DFT results

substrate-free TiO₂ film (tetragonal rutile, P42/mnm) with (001) orientation and 10 layers of cations, at -2% biaxial strain, bare
functional: r2SCAN on r2SCAN+rVV10 geometries
remark: not checked against measurements; these methods wrongly put other TiO2 phases below rutile
energy relative to the bulk rutile (P42/mnm) phase without strain: 399.8 meV per cation
energy of the equally strained crystal that it was cut from relative to the bulk rutile (P42/mnm) phase without strain: 39.2 meV per cation

the aqueous cleavage of the Ge-Ge bond of GeH(GeH3)2-GeH3 (a cluster model of germanium) by HF, 3 further explicit waters, etchant at 1 mol/L, direct path with no adduct
functional: ωB97M-V/SMD//B3LYP-D4
remark: this method missed its lab check
electronic energy of the reactant complex relative to the separated reactants: -25.6 kJ/mol
electronic energy of the transition state relative to the separated reactants (Ge-F forms, Ge-Ge breaks and 4 H transfers): 121.6 kJ/mol
electronic energy of the product complex relative to the separated reactants: -3.3 kJ/mol

bond scission of adsorbed COOH that gives CO* and OH* on the Al-terminated (110) surface of Al₃Ti
functional: RPBE//rev-vdW-DF2
activation barrier from the adsorbed reactant: 0.60 eV

ZrO₂, tetragonal, S.G. P42/nmc, 6.25% of cation sites occupied by Si, clamped to the polar phase's (111) plane at +2% biaxial strain, in its own lowest orientation, one quasi-random Zr30Si2O64 cell
functional: DFT-r2SCAN
remark: not checked against measurements; the tetragonal cell is distorted, and is tetragonal only on average
shortest edge of the pseudocubic cell: 5.086 Å
middle edge of the pseudocubic cell: 5.158 Å
longest edge of the pseudocubic cell: 5.248 Å